First-principles data

orthorhombic Ba₂SiO₄, promethium on the barium site, site 4c at 0.01 0.25 0.19 by HSE (remark: 4f levels left out) -> (0/+) charge transition level above the VBM 5.79 eV, (0/+) charge transition level below the CBM 0.63 eV, (3-/2-) charge transition level above the VBM 6.12 eV, (3-/2-) charge transition level below the CBM 0.30 eV
(001)-oriented Nd1 Rh2 Si2 surface (space group I4/mmm), terminated by half a layer of Nd, with Si beneath by r²SCAN -> specific surface energy 1.59 J m⁻²
alpha-quartz GeO₂ (space group P3₁21), complex formed by fluorine on the oxygen site and hafnium on the germanium site by HSE (remark: F_O–Hf_Ge(-1) has rearranged away from the named sites) -> total magnetization for charge state q = -1 0 Bohr magnetons
(0001)-oriented 2H-AgNiO₂ surface (space group P6₃/mmc), terminated by half a layer of Ag, with O beneath by r²SCAN -> direction-averaged surface stress (tensile positive) 1.4 N/m